| formula | symmetry | method | remark | ΔE_f [eV/atom] |
|---|---|---|---|---|
| LiCo2GaS4 | I-42m | hybrid DFT (HSE06) | - | -1.06 |
| InGa₂ | I4/mmm, No. 139 | rMS-RPBEl | doubtful: it includes the strain energy of another functional's geometry | 0.03 |
| KPS₂ | P-3m1, No. 164 | DFT (PBEsol) | - | -0.45 |
| Ba₃Sc₂Cu₂O₅Te₂ | I4/mmm, No. 139 | DFT (r2SCAN) | - | -2.55 |
| NbMo₄Pt₂Al | P-4m2, No. 115 | SOGGA11 | - | -0.29 |
| Rb₄HCl₃ | Cmmm, No. 65 | MACE-MPA-0 (machine-learned potential) | - | -1.58 |
| Ti₄NbS₅Se₅ | P3m1, No. 156 | optB88-vdW | doubtful: it includes the strain energy of another functional's geometry | -1.27 |
| ordered Ga₁.₅Al₀.₅NAs | P3m1, No. 156 | DFT (PBEsol) | - | -0.23 |
| In3NAsSb | P3m1 | MACE-MPA-0 (machine-learned potential) | - | 0.15 |
| SrMg₂O₃ | Immm, No. 71 | GAM | - | -2.23 |
| ZrAu₃ | P6₃/mmc, No. 194 | optB86b-vdW | - | -0.46 |
| CaYZn | I4mm, No. 107 | SevenNet-l3i5 (machine-learned potential) | - | -0.18 |
| NbVRuC | P-6m2 | DFT (PBEsol) | - | -0.36 |
| NaLuTe₂ | R-3m, No. 166 | DFT (PBEsol) | - | -1.24 |
| ordered Ba₀.₅Ca₀.₅HfO₃ | Imm2, No. 44 | DFT (PBEsol) | - | -3.39 |
| ZnCd4Se5 | I-4 | DFT-LDA | doubtful: it includes the strain energy of another functional's geometry | -0.54 |